Calculated properties

[PET-OMAD-S (machine-learned potential)] ZnScAlSe3Te (P1): bulk modulus = 32 GPa
[DFT-PBEsol] HfTaNbC3 (Imm2): bulk modulus = 305 GPa
[DFT-PBEsol] W2IrNi (P4/mmm): bulk modulus = 323 GPa
[PET-OMAD-S (machine-learned potential)] InSnSb (P63mc): bulk modulus = 36 GPa
[PET-MAD-S 1.6 (machine-learned potential)] KCaScF6 (P-6): bulk modulus = 92 GPa
[DFT-PBEsol] ordered Ta0.5Nb0.5Ni (P4/mmm): bulk modulus = 218 GPa
[MACE-MPA-0+D3(BJ) (machine-learned potential)] Ba2SrCaC4O12 (Pm): bulk modulus = 56 GPa
[DFT-HSE06] CsRbSeF6 (P3m1): bulk modulus = 20 GPa
[DFT-HSE06] TiRh2Ni (P4/mmm): bulk modulus = 245 GPa
[PET-OMat-S (machine-learned potential)] TaAuAl (P4/nmm): bulk modulus = 138 GPa
[rev-vdW-DF2] PtSeBr2 (P21/m): bulk modulus = 23 GPa
[WC] CsRbTe (F-43m): bulk modulus = 13 GPa